First-principles data

TASK predicts that near-interfacial V_O defect with one H atom added, a-SiO₂ on a-InGaZnO₄, model #2 (depth in a-InGaZnO₄ = 3.4 Å, relative to interface 2) (remark: one site in one model; a metastable level in HSE06; the glass itself may hold the carrier; the passivant doesn't stay bonded at the defect; includes a wider rearrangement of the stack; its depth differs with its charge; the same calculation in HSE06 missed its lab check) has a transition level above valence band of amorphous InGaZnO4 (+3/+2) of 1.64 eV.